With PBE+D3(BJ), we obtain for a freestanding sheet of Sn2SO (-2% biaxial strain in its plane) (remark: doubtful) an electron affinity χ of 3.48 eV.